Simulation summary

Calculations on Re adatom on free-standing 1H-phase MoS2 monolayer with three missing S columns about a single ring (at the transition state for passing through) with r2SCAN+rVV10 yield a deformation energy, E_def, of the 2D sheet of 5.43 eV.

With HSE06 on r2SCAN geometries, we obtain for Sn_Ga substitutional defect at a 30° Shockley partial with As core in gallium monoarsenide (F-43m) (Burgers vector 1/6⟨112⟩, line along ⟨110⟩, glide plane (111), core structure: glide set, with its core atoms paired along the line, one defect per 16.0 Å of line) (remark: not checked against measurements; includes the potential of a charged line, which depends on the cell) a charge transition level ε(+1/-1) at the dislocation core, relative to the bulk VBM of 0.66 eV.

With r2SCAN+rVV10, we obtain for a 4-atom Co cluster on TiN(111), with a full layer of O in the places of the next N, and H on one O in three (unreacted with the surface) (remark: this method missed its lab check; rests on an intact structure that is metastable against reacting with the surface; an idealized termination) an energy of the heaped or upright form relative to the flat-lying form of -1.11 eV.

With LAK ΔSCF on r2SCAN geometries, we obtain for an Al atom (bonded to 1 O at 1.92 Å, 1 C at 2.05 Å and 4 Ti at 2.76 to 3.00 Å; bonded to the added C; in the electrode's outer plane) at interstitial C (0.5 Å outside the electrode's outer plane) in a stack of Ti3AlC(001)/monoclinic HfO2(001)/Ti3AlC(001) (remark: atoms' shifts narrowly missed their lab check; one small model of the interface; the stack's own moments are left out) a Fermi-level-referenced Al 2p binding energy (calibrated with one measured line) of 73.08 eV.

Calculations on Cl on O's site in amorphous Ga-Zn oxide (Ga:Zn = 1:5) (at an O site originally bonded to Zn at 1.82 Å, Zn at 2.05 Å, Zn at 2.12 Å, Zn at 2.18 Å) with HISS (remark: a learned potential made the glass; not checked against measurements; one site in one model; one of its charges may have a lower form; includes a lasting rearrangement of the glass) yield an Ec − ε(−/+) of -0.44 eV.

With HSE06 hybrid DFT, we obtain for wurtzite-type Al0.67Sc0.33N containing 8.33 at.% substitutional arsenic on an anion basis (stress-free, one quasi-random Al32Sc16N44As4 cell) an ε⊥^S (static, E ⊥ c) of 10.57 and a clamped static relative permittivity along the c axis of 13.64.

With HISS + transition-state theory with r2SCAN prefactors, we obtain for oxygen vacancy in amorphous indium–silicon–zinc oxide (In:Si:Zn atomic ratio 3:1:2) (mean over sites) (remark: a learned potential made the glass; not checked against measurements) a log10(rate/s⁻¹) at T = 100 °C, vacancy migration by the lowest-barrier single hop, charge +2 of 2.2, a log10(rate/s⁻¹) at T = 250 °C, vacancy migration by the lowest-barrier single hop, charge +2 of 5.4 and a log10(rate/s⁻¹) at T = 400 °C, vacancy migration by the lowest-barrier single hop, charge +2 of 7.1.

Calculations on a shorted capacitor of wurtzite Al0.67Sc0.33N (0001) on Pt(111) and under Ti(0001) (8 cation planes thick, ordered alloy with zigzag chains of the rarer cation, fcc Pt and hcp Ti strained to fit the film, single domain, polarized away from the top interface, at the interface that the polarization points away from) with r2SCAN+rVV10 (remark: not checked against measurements; an electrode reconstructed; an interface reacted) yield a vertical distance between the outermost film cations and the electrode's surface plane of 2.42 Å, an electrode rumpling (first atomic layer) of 1.72 Å, a σ_Bader (electrode half next to the interface) of 18.71 e/nm², a mean N Bader charge (outermost N sites of the film) of -1.82 e and a maximum protrusion of film nitrogen beyond the film's outermost cations of 3.18 Å.

Calculations on HBr adsorbed on zinc-blende ZnS(110) bearing a 1:1 H2S:top-Zn layer in which one third of the H2S is dissociated into SH and H (coverage 0.82 per nm², reacted: split into Br (on Zn) and H (on S), 1 Br-H bond opened) with HSE06-D3//r2SCAN+rVV10 (remark: not checked against measurements; other products may be lower) yield an energy change on reactive adsorption of the gas-phase molecule (negative if exothermic) of -0.73 eV.

Calculations on an O atom (bonded to 1 Ga and 2 Zn; 1.81 Å from the defect) at interstitial H (charge +1; as a hydroxyl; nearest metals Zn at 2.3 Å, Ga at 2.6 Å, Ga at 2.7 Å, In at 2.9 Å and Zn at 2.9 Å) in amorphous mixed oxide of indium, gallium and zinc in the atomic proportions 1:1:4 with r2SCAN meta-GGA (remark: such values missed their lab check; a learned potential made the glass) yield a C_Q(¹⁷O) of 4.25 MHz and a quadrupolar asymmetry parameter ηQ of 0.67.

Calculations on interstitial Cu in zinc-blende GaSb (F-43m) (in the lowest form on its migration path) with HSE06 hybrid DFT (remark: a rival form or path lies close; not checked against measurements) yield a ΔV_rel (q = +1, EF = EV) of 12.2 Å3 and an Ω_rel for q = +1 with EF at the conduction-band minimum of 36.7 Å3.

With DD-PBE0 on HSE06 geometries, we obtain for N on O's site next to Si on Ge's site in rutile GeO2 (P42/mnm) (charge 0, spin 1/2, about C2v symmetry, nucleus: N with 1 Si at 1.89 Å and 2 Ge at 1.93 Å, part of the defect and with the most spin) an isotropic hyperfine parameter A_iso of ¹⁴N of 33.7 MHz, a dipolar hyperfine coupling T of ¹⁴N (A∥ = A_iso + 2T) of 42.2 MHz, a ¹⁴N NQCC of 3.93 MHz and a spin density integrated over the atom's Voronoi cell of 0.894 electrons.

Calculations on the reaction Co(tmeda)Cl2* → Co(tmeda)Cl* + Cl* on Si-terminated CoSi2(111) precovered with 8.1 Cl per nm² (1.49 nm² cell, tmeda: tetramethylethylenediamine) with RPBE//rev-vdW-DF2 (remark: the surface itself rearranges; the barrier may be far too high, as the path may not begin at the reactant's lowest pose; only an estimate, as no saddle converged) yield an activation barrier relative to the adsorbed reactant of 2.42 eV.

Calculations on the reaction PH3(g) + Cl* → PH2* + HCl(g) (exchange with a surface group; the molecule's H atom bonds to the surface group's Cl atom, and the rest of the molecule stays on the surface) at a surface Ga atom on otherwise clean GaP(110) (a neighbouring P bears H, 1.25 nm² cell) with r2SCAN+rVV10 (remark: the saddle may be that of another motion; charges from the smooth valence density) yield a Bader charge on the reacting Ga atom in the transition state of 0.88 e, a Bader charge on the reacting Cl atom in the transition state of -0.34 e, a Bader charge on the reacting P atom in the transition state of 0.56 e and a Bader charge on the reacting H atom in the transition state of 0.35 e.

Calculations on a nearest-neighbor Cu_Zn–Ga_Zn pair in wurtzite zinc monoxide (in its lowest form at each charge) with HSE06 hybrid DFT (remark: not checked against measurements) yield an ε(+1/0) − E_VBM at ΔV/V = -1.5% (hydrostatic) of 2.335 eV, an ε(+1/0) − E_VBM at ΔV/V = +1.5% (hydrostatic) of 2.320 eV, a thermodynamic transition level ε(+1/0) relative to the valence band maximum under -2% biaxial strain in the (001) plane of 2.223 eV, a thermodynamic transition level ε(+1/0) relative to the valence band maximum under +2% biaxial strain in the (001) plane of 2.402 eV, a Fermi level above EV at which the stable charge state changes between +1 and 0, for the lowest-energy defect orientation at -1% strain under uniaxial stress along [100] of 2.303 eV and a Fermi level above EV at which the stable charge state changes between +1 and 0, for the lowest-energy defect orientation at +1% strain under uniaxial stress along [100] of 2.331 eV.

Calculations on a polar o-phase (Pca21) Hf0.5Zr0.5O2 (001) layer between two grounded Si-terminated CoSi2 (001) contacts (8 cation planes thick, ordered alloy, fluorite-type CoSi2 strained to fit the film, abrupt single-domain model, polarization counted from cubic fluorite, with 1/2 F added for each outermost cation at its top interface, polarized toward the top interface, at the interface that the polarization points toward) with r2SCAN+rVV10 (remark: not checked against measurements; the electrode is strained by up to 5.1%) yield an areal number density of film Zr to electrode Si contacts of 15.1 per nm², a shortest distance from a film zirconium atom to an electrode silicon atom of 2.98 Å and a mean contact distance d(Zr_film–Si_electrode) of 3.20 Å.

With r2SCAN with semicore states, we obtain for a Zn atom (bonded to 4 O at 1.88 to 2.02 Å) in amorphous mixed oxide of indium, gallium and zinc in the atomic proportions 5:1:6 (defect-free, quenched sample 6) (remark: such values missed their lab check; a learned potential made the glass) a C_Q(⁶⁷Zn) of 25.9 MHz.

Calculations on an In_Mg center in ordered Mg0.5Zn0.5O (Pmc21) (an ordered alloy) with DD-RSH-CAM (remark: a lower state may be missing; the host's gap may be too wide; this method missed its lab check) yield an ε(0/+) − Ev of 5.33 eV and a donor ionization energy (0/+) of 0.40 eV.

Calculations on Ni(EtCp)2 adsorbed on Ni/Si-terminated NiSi(010) (axes b < a < c) with optB88-vdW//rev-vdW-DF2 (remark: the same calculation in rev-vdW-DF2 missed its lab check on binding energies) yield a Gibbs adsorption energy within the harmonic approximation at 200 °C and 10 Pa of -0.79 eV, a Gibbs adsorption energy within the harmonic approximation at 300 °C and 10 Pa of -0.45 eV and a Gibbs adsorption energy within the harmonic approximation at 400 °C and 10 Pa of -0.12 eV.

With r2SCAN meta-GGA, we obtain for an O atom (bonded to 1 In, 1 Ga and 1 Zn; 2.62 Å from the defect) at an O vacancy with one H 4.1 Å away (charge -1; as H on metal; the missing O was bonded to 2 Ga and 1 Zn; the metals nearest to the vacant site are In at 2.0 Å, In at 2.1 Å, In at 2.4 Å, Ga at 2.8 Å and Ga at 3.5 Å) in amorphous-phase InGaZnO4 (remark: not checked against measurements; a learned potential made the glass; it may ionize in a larger cell; metals trap two of the electrons, and in HSE06 such forms are almost never as stable as charge +1; without the cell's charged background, about 0.2 eV higher per unit of positive charge; with the core hole its sign may differ) a ΔEB(O 1s, initial state) with respect to the pristine-film O average of -0.29 eV and an initial-state contribution to the O 1s binding energy shift, referenced to the same atom with no defect present of -0.40 eV.

Calculations on the etch step *AlCl + HCl(g) → *AlCl-Cl + H (on 1 N), where Cl is shared with Al (HCl splitting its H-Cl bond; once the site has reacted with 1 HCl) on clean AlN(10-10) surface (0.93 nm² cell) with HSE06-D3(BJ)//r2SCAN+rVV10 (remark: not checked against measurements; a barrierless path may exist; a higher saddle may lie on the way; other bonds change too; the molecule first splits at other atoms; the product isn't quite the equation's; the saddle covers only a later part of the step; the saddle covers only part of the step) yield a backward barrier of 0.06 eV.

Calculations on a C atom (bonded to 3 H and C; one of 2 alike) of intact adsorbed HNEt2 on (2×2) phase of fcc-site O on Ir(111) at 1/4 ML coverage (coverage 0.98 per nm²) with r2SCAN ΔSCF on r2SCAN+rVV10 geometries (remark: its lab check passed, but had no case like this) yield a C 1s core-level binding energy relative to EF (calibrated against one experimental peak) of 284.39 eV.

With LAK on r2SCAN geometries, we obtain for a Ga atom (neighbours O at 1.83, 1.85 and 1.85 Å; H at 1.58 Å; nearest metal Zn at 2.95 Å; 1.58 Å from the defect) at interstitial H (charge -1; as H on metal; nearest metals Ga at 1.6 Å, Ga at 2.0 Å, Ga at 2.9 Å, In at 3.0 Å and Zn at 3.3 Å) in amorphous mixed oxide of indium, gallium and zinc in the atomic proportions 1:3:6 (remark: such values missed their lab check; a learned potential made the glass; usually not the lowest form at this charge) a ⁷¹Ga quadrupolar coupling constant C_Q of -12.9 MHz and a quadrupolar asymmetry parameter ηQ of 0.80.

Calculations on Hhfac (enol tautomer)/clean Pd(111) (coverage 0.95 per nm², intact) with rev-vdW-DF2 yield a d_min(C_ads-Pd_surf) of 2.15 Å.

Calculations on F migration at Cu(100) (toward the bulk) (the most weakly bound atom of an adsorbed layer of 10.2 F atoms/nm² (6 per cell), with the others left on the surface, from its most stable site on the surface to that 2.15 to 4.3 Å deep) with RPBE + harmonic transition-state theory on rescaled rev-vdW-DF2 geometries and vibrations (remark: not checked against measurements; a lower route may have been missed; rough, as the saddle is mainly a motion of other atoms; the saddle leads to a state with another adatom moved) yield a log₁₀ rate constant (s⁻¹) at 200 °C of -13.3, a log₁₀ rate constant (s⁻¹) at 300 °C of -8.8 and a log₁₀ rate constant (s⁻¹) at 400 °C of -5.7.

Calculations on H_i in a-Sn-Zn-O (Sn:Zn = 1:1) (Fermi level at the conduction band minimum, against ½H2) with HISS (remark: a learned potential made the glass; the activation energy is too high, to judge by measurements on In-Ga-Zn oxides) yield a spread (σ) between samples of the lowest formation energy plus long-range migration barrier, charge +1 of 0.09 eV.

Calculations on an In atom (bonded to 5 O; 2.51 Å from the defect) (the higher in coupling of 2 such) at interstitial H (charge -1; as H on metal; nearest metals In at 1.9 Å, In at 2.5 Å, In at 2.5 Å, Zn at 2.5 Å and Ga at 2.7 Å) in amorphous mixed oxide of indium, gallium and zinc in the atomic proportions 2:1:3 with HSE06 on r2SCAN geometries (remark: such values missed their lab check, which had only other elements; a learned potential made the glass; usually not the lowest form at this charge) yield a ¹¹⁵In nuclear quadrupole coupling constant (C_Q) of 183 MHz.

With r2SCAN with semicore states, we obtain for an In atom (bonded to 6 O at 2.04 to 2.39 Å) in amorphous In-Ga-O with In:Ga = 1:1 (defect-free, quenched sample 7) (remark: such values missed their lab check, which had only other elements; a learned potential made the glass) a ¹¹⁵In nuclear quadrupole coupling constant (C_Q) of 279 MHz.

Calculations on a nearest-neighbor C_O–Si_Hf pair in monoclinic hafnium(IV) oxide (charge -1, spin 1/2, on the O site with 4 Hf at a mean 2.20 Å, about C1 symmetry, nucleus: O with 3 Hf at 2.06 to 2.11 Å, 2.56 Å from the atom with the most spin) with r2SCAN on HSE06 geometries (remark: this charge is never the stable one; in a test radical the isotropic part was over 25% off the all-electron value) yield an isotropic part of the ¹⁷O hyperfine tensor of -37.0 MHz and a ¹⁷O anisotropic hfi parameter (A∥ − a)/2 of -13.1 MHz.

With DD-r2SCAN, we obtain for a nearest-neighbor F_N–H_i pair in α-gallium mononitride (net spin 0 μB at charge +3 and 1 μB at charge +2) (remark: one charge is never the lowest (negative U); the pair isn't bound at some charges; one vibration describes it poorly; such barriers missed their lab check, and real ones can be far lower) a classical activation energy for hole capture at charge +2, from the CC diagram of 0.61 eV.

With r2SCAN ΔSCF, we obtain for a nearest-neighbor Ga_Zr–F_i pair in baddeleyite (zirconium(IV) oxide) (charge 0, on the O site with 3 Zr at 2.05 to 2.16 Å, atom: F with 2 Zr at 2.15 to 2.19 Å, 7 O at 2.40 to 2.79 Å and 1 Ga at 2.52 Å, part of the defect) (remark: such values missed their lab check, which had only other elements) a F 1s core-level shift with respect to F_O in the +1 charge state of -1.27 eV, an initial-state contribution to the F 1s core-level shift relative to substitutional F on the O site in charge state +1 of -1.14 eV and a final-state component of the F 1s CLS (vs. F_O with q = +1) of -0.13 eV.

With r2SCAN meta-GGA, we obtain for a freestanding 0.29-nm-thick (110)-oriented thin film of ditantalum silicide (I4/mcm) (3 atomic layers, both faces Ta-terminated and cut 0.75 Å above the next Si layer, 300 K, current along [1-1-1], by projection on atomic spheres) (remark: the relaxation wasn't fully converged; magnetic here, unlike the bulk, perhaps spuriously; functionals differ widely on its moments) a G_layer/G_total (ballistic, layer 1 from the top, Ta) of 43.8 %, a G_layer/G_total (ballistic, layer 2 from the top, Si) of 11.5 % and a G_layer/G_total (ballistic, layer 3 from the top, Ta) of 44.7 %.